Computed values

Formula, Symmetry, System, Theory, Lowest zone-centre optic mode frequency (negative when imaginary) [cm-1]
L21 Ni2ZnGe, -, P = 6 GPa, PBE, 152.8
CdZnSSe, P3m1, P = 2 GPa, MACE-MPA-0+D3(BJ) (machine-learned potential), 39.88